When a freestanding (111)-oriented cubic Fm-3m HfO₂ thin film with a thickness of 8 cation layers (adsorbate-free, no symmetry breaking allowed) is calculated with r2SCAN+rVV10 (remark: the same calculation in HSE06 missed its lab check; keeps its phase only while its symmetry is held; the k-mesh can miss a band edge), the average bulk-referenced IP of the two surfaces is 7.20 eV.
When a freestanding ZrO₂ membrane with (001) faces and 6 cation layers, derived from the monoclinic P21/c polymorph (relaxed in-plane lattice parameters, as-cut surface areas, clean surfaces) is calculated with r2SCAN+rVV10 (remark: not checked against measurements; the film left that phase as it relaxed, and what it became depends on the search; the k-mesh can miss a band edge), the ionisation potential averaged over the two faces is 8.26 eV, the E_vac − E_CBM averaged over both faces is 3.65 eV and the calculated bandgap energy (counting any surface states) is 4.6 eV.